Calculated properties

The reaction Mo(CO)6 → Mo(CO)5* + CO* at a full inhibitor layer of acetylacetone (enol) (bound by Hacac → C5H7O2* + ½ H2; 3.3 per nm²) on pristine Mo(110) (1.54 nm² supercell, gas pressure 10 Pa) was studied in transition-state theory on rev-vdW-DF2//r²SCAN+rVV10 (remark: not checked against measurements; from a constrained structure, not a true saddle; with estimated vibrations), where its Arrhenius activation energy E_a with the adsorbed state as initial state, T = 250 °C equals 1.26 eV, its log10(k/s⁻¹) from the adsorbed state at 250 °C equals -3.2, its common logarithm of the rate coefficient for the reverse process (per second) at 250 °C equals 8.6 and its log10 of the forward rate per site in s⁻¹ at 250 °C, ignoring the reverse reaction equals -12.9.